Crystal & Functional & Remark & BDE_298 [kJ/mol] & Reaction entropy at 298 K and 1 bar [J/(mol K)] \\
\hline
gas-phase reaction ZrBr4 → ZrBr3 + Br & PBE0-D3(BJ) & not checked against measurements & 405.1 & 148 \\